Calculated properties

1. In<sub>0.9375</sub>Al<sub>0.0625</sub>As<sub>0.4375</sub>P<sub>0.5625</sub>/In<sub>0.5</sub>Al<sub>0.5</sub>As<sub>0.5</sub>Sb<sub>0.5</sub> interface grown on GaAs<sub>0.125</sub>Sb<sub>0.875</sub>(001): HSE06 with spin–orbit coupling electron barrier from the first layer into the second 0.565 eV, hole barrier from the first layer into the second -0.361 eV, computed first layer's gap 0.846 eV, computed second layer's gap 1.049 eV